Computed values

formula	symmetry	functional	result
orthorhombic BaSeO₃	No. 62	r²SCAN	Ba 5p orbital occupancy per atom 5.9; centroid of the occupied Ba 5p PDOS (E_VBM = 0) -10.40 eV; Se 4p orbital occupancy per atom 2.2; centroid of the occupied Se 4p PDOS (E_VBM = 0) -4.59 eV; O 2p orbital occupancy per atom 5.0; centroid of the occupied O 2p PDOS (E_VBM = 0) -2.22 eV
monoclinic Ca₃Pd₄Bi₂	No. 12	r²SCAN	resistivity–mean free path product along the worst axis 272 ×10⁻¹⁶ Ω m²
monoclinic FrNbS₄	No. 15	r2SCAN+rVV10	theoretical band gap Eg 1.16 eV
rhombohedral Ca₂NiIr₃	No. 166	r²SCAN	magnetization M 0.10 μ_B/atom
tetragonal ordered CaNi₂As₀.₅P₁.₅	No. 115	r²SCAN	optical reflectivity R at 450 nm 33 %; optical reflectivity R at 550 nm 45 %; optical reflectivity R at 633 nm 56 %; optical reflectivity R at 650 nm 57 %
rhombohedral CuIn₂S₃Cl	No. 166	r²SCAN	shortest Cu–S distance 2.26 Å; shortest In–S distance 2.57 Å; shortest In–Cl distance 2.72 Å
tetragonal NaLiThF₆	No. 102	HSE06	theoretical smallest direct band-gap energy Eg,dir 8.90 eV; theoretical band gap with SOC 8.63 eV; theoretical SOC-corrected minimum direct gap 8.63 eV
tetragonal SrCo₂AsP	No. 107	r²SCAN	real permittivity ε′ at 633 nm 1.3; dielectric loss factor ε″ at 633 nm wavelength 12
monoclinic Ca₄IrSb	No. 15	r²SCAN	V/N 30.0 A^3/atom
Y5HfIr6	Cmmm	r²SCAN	plasma frequency ωp 4.47 eV; Fermi-surface rms average of vF 6.34 ×10⁵ m/s; λ × ρ0 17.5 ×10⁻¹⁶ Ω m²; plasma frequency along the direction where it is lowest 3.24 eV; maximum Drude plasma frequency 6.23 eV; resistivity–mean free path product along the best axis 10.3 ×10⁻¹⁶ Ω m²
orthorhombic Sr₃YS₄	No. 65	r2SCAN+rVV10	interband ε2 at 3 eV 0.15; interband ε2 at 5 eV 3.8
orthorhombic ordered Ga₀.₇₅Al₀.₂₅	No. 65	r²SCAN	mean Bader effective charge QB of Ga -0.20 e; mean Bader effective charge QB of Al 0.61 e
triclinic C₆H₁₂CaN₄O₉S₂	No. 2	r2SCAN+rVV10 shifted to the HSE06 gap	refractive index at 589 nm for light polarized along c 1.56; RI at 589 nm (vibration direction 16° from a) 1.74; refractive index for 589 nm light polarised at an angle of 30° to the b-axis 1.75
orthorhombic YScGa₃	No. 63	r²SCAN	mean Bader effective charge QB of Y 1.64 e; mean Bader effective charge QB of Sc 1.51 e; mean Bader effective charge QB of Ga -1.05 e
hexagonal Zr₆CuSb₂	No. 189	r²SCAN	optical reflectivity R at 450 nm 49 %; optical reflectivity R at 550 nm 53 %; optical reflectivity R at 633 nm 51 %; optical reflectivity R at 650 nm 50 %
tetragonal Rb₄KNp₃O₁₂	No. 139	r2SCAN+U	E_above_hull 0.0 meV per atom; ρ 6.31 g/cm^3
trigonal RbCaSbBr₆	No. 149	r2SCAN+rVV10	centroid of the occupied Br 4p PDOS (E_VBM = 0) -1.73 eV
MoSi2-type OsAl₂	-	r²SCAN	Os 5d orbital occupancy per atom 7.3; centroid of the occupied Os 5d PDOS (E_VBM = 0) -3.13 eV; Al 3p orbital occupancy per atom 2.2; centroid of the occupied Al 3p PDOS (E_VBM = 0) -4.57 eV
orthorhombic LaIr₂AlB	No. 63	r²SCAN	electronic density of states at the Fermi level N(EF) 0.51 per eV per atom
monoclinic Fe₂Pt	No. 12	r²SCAN	resistivity–mean free path product along the worst axis 12.6 ×10⁻¹⁶ Ω m²; transport spin polarisation 68 %
rhombohedral SrIr₆In₁₂	No. 166	r²SCAN	V/N 21.7 A^3/atom
monoclinic CsCeO(AsO₄)	No. 15	r²SCAN	VB1–VB2 splitting 0.09 eV
orthorhombic RbBi₂Cl₇	No. 65	r2SCAN+rVV10	VB1–VB2 splitting 0.38 eV
cubic HfWCr₄	No. 216	r²SCAN	abs. cross section per particle volume (small sphere in water, 400–700 nm) 7.7 μm²/μm³; abs. cross section per particle volume (small sphere in water, 700–1350 nm) 2.5 μm²/μm³
Na6CdBr2Cl6	Fm-3m	r2SCAN+rVV10	E_above_hull 24 meV per atom; E_coh per atom 3.17 eV/atom; ρ 2.84 g/cm^3
monoclinic MgMnV₄O₁₂	No. 5	r2SCAN+U	shear modulus μ 19.2 GPa; modulus of elasticity 50.6 GPa; transverse contraction ratio 0.32; ρ 3.25 g/cm^3; bulk modulus −V(∂P/∂V) 42.1 GPa; universal elastic anisotropy index 1.5
tetragonal ScNi₂Ga₂	No. 139	r²SCAN	PDOS(EF) of scandium 3d orbitals per eV per atom of Sc 0.93; PDOS(EF) of nickel 3d orbitals per eV per atom of Ni 0.51; PDOS(EF) of gallium 4s orbitals per eV per atom of Ga 0.032; PDOS(EF) of gallium 4p orbitals per eV per atom of Ga 0.46
triclinic Zn₂(PO₄)(OH)	No. 2	HSE06	theoretical band gap Eg 5.38 eV
monoclinic Mg₂Cu₃Au₄	No. 12	r²SCAN	Cu 3d orbital occupancy per atom 9.8; copper 3d band centre (filled states only, Fermi level at zero) -2.67 eV; Au 5d orbital occupancy per atom 9.8; gold 5d band centre (filled states only, Fermi level at zero) -5.09 eV
orthorhombic Sr₅VN₅	No. 57	r²SCAN	elastic modulus c11 146 GPa; elastic modulus c12 47.1 GPa; elastic modulus c13 57.5 GPa; elastic modulus c22 153 GPa; elastic modulus c23 53.1 GPa; elastic modulus c33 128 GPa
YHf2Fe9	R-3m	r²SCAN	modulus of the Y atomic spin moment with SO coupling 0.34 Bohr magnetons; modulus of the Hf atomic spin moment with SO coupling 0.64 Bohr magnetons; net spin moment with SOC 18.28 μB per formula unit
orthorhombic LiBC₂O₄F₂	No. 63	r²SCAN	B/G 1.68; longitudinal elastic wave velocity (vl) 3.94 km s⁻¹; sound velocity vT (shear mode) 2.27 km s⁻¹; average sound speed v_avg 2.52 km s⁻¹; Debye temperature 335 K; minimum lattice thermal conductivity 0.94 W/m·K